Computed values

Crystal & Space group & System & Method & Result \\
\hline
Ir3Si2 & P-3m1 & Cu_Ir center (11-fold site), 1/18 substitution & BEEF-vdW & density of states within about 0.4 eV of the Fermi energy 0.244 states/eV per atom \\
Sn3Bi2As6 & Cm & Pb_Sn center (site 3 of 3), 1/9 substitution & rev-vdW-DF2 & density of states within about 0.4 eV of the Fermi energy 0.284 states/eV per atom \\
Zn3AuSr2 & Fmmm & neutral Sr_i center, 36-atom simulation cell & hybrid DFT (HSE06) & density of states within about 0.4 eV of the Fermi energy 0.528 states/eV per atom \\
Sn3Y5LaN2 & Imm2 & - & DFT (PBEsol) & density of states within about 0.4 eV of the Fermi energy 0.241 states/eV per atom; mixing energy relative to La6Sn3N2 and Y6Sn3N2 in the I4/mmm structure 31.11 meV/atom \\
TaMoN & P4/nmm & Lu substituting for Ta, 1 in 8 & optB88-vdW & density of states within about 0.4 eV of the Fermi energy 0.275 states/eV per atom \\
Cu5In & Cmmm & - & DFT (r2SCAN) & density of states within about 0.4 eV of the Fermi energy 0.297 states/eV per atom \\
HfWSi & Pnma & - & hybrid DFT (HSE06) & density of states within about 0.4 eV of the Fermi energy 0.306 states/eV per atom \\
FeCo3Pt4 & I4/mmm & Mn substituting for Co (next to 4 Co and 8 Pt), 1 in 12 & DFT (PBEsol) & density of states within about 0.4 eV of the Fermi energy 1.042 states/eV per atom; near-EF spin polarization -43.62 %; total spin magnetic moment of the cell 41.53 μ_B; largest local magnetic moment (spin contribution) 3.409 μ_B \\
CuO & P4_2/mmc & F_O center, 5% F doping & DFT-LDA & density of states within about 0.4 eV of the Fermi energy 0.578 states/eV per atom \\
Zn4PdPt3Ba2 & P-4m2 & neutral Zn_Pt center (4-fold site), 30-atom simulation cell & DFT (PBEsol) & density of states within about 0.4 eV of the Fermi energy 0.370 states/eV per atom \\
PdNb2S6 & C2/m & neutral H interstitial, 27-atom cell & hybrid DFT (HSE06) & density of states within about 0.4 eV of the Fermi energy 0.126 states/eV per atom \\
AgCoSb2 & P-3m1 & - & DFT-LDA & density of states within about 0.4 eV of the Fermi energy 0.697 states/eV per atom \\